DFT results

MoOF4 (molybdenum oxytetrafluoride) [P4/n], gap: G0W0 by the Bethe-Salpeter equation (on r²SCAN's bands, from G0W0's gap) => calculated excitation energy of the lowest bright exciton (using the G0W0 quasiparticle gap) 4.84 eV
Ge4SSe3 [R3m], temperature: 300 by r²SCAN+rVV10 => largest eigenvalue of κ_lat (r2SCAN, phonon BTE, T = 300 K) 6.65 W/(m·K), isotopically pure average lattice thermal conductivity at 300 K (r2SCAN, BTE) 4.73 W/(m·K), four-phonon scattering fraction for heat-carrying modes at 300 K from the Boltzmann transport equation with r2SCAN 5.8 %, thermal-conductivity-weighted median phonon mean free path at 300 K from r2SCAN BTE calculations 24.8 nm, a-axis lattice thermal conductivity at 300 K (r2SCAN, phonon BTE) 6.65 W/(m·K), phonon thermal conductivity along b at 300 K from r²SCAN Boltzmann transport calculations 6.65 W/(m·K)
La4LuBiV6O24 [F222] by r2SCAN => mass density 5.14 g/cm^3, energy relative to competing phases 10 meV/atom, cohesive energy 6.37 eV atom⁻¹
BaF5Pd [C2/c] by r2SCAN => total magnetic moment per atom 0.0 μB/atom